Computed values

monoclinic hafnium(IV) oxide, H–F complex (H_i–F_O), charge -1, spin 1/2, on the O site with 3 Hf at a mean 2.08 Å, about C1 symmetry, nucleus: Hf with 7 O at 2.05 to 2.22 Å, 4.08 Å from the atom with the most spin
functional: HSE
remark: hardly checked against measurements for such a metal; this charge is never the stable one; the orbital term is left out, and may be large; the isotropic part lacks core polarization
principal component of A(¹⁷⁷Hf) with the smallest absolute value: 18.9 MHz
intermediate-magnitude principal value of the ¹⁷⁷Hf hyperfine tensor: 20.9 MHz
¹⁷⁷Hf A-tensor eigenvalue of largest magnitude: 21.8 MHz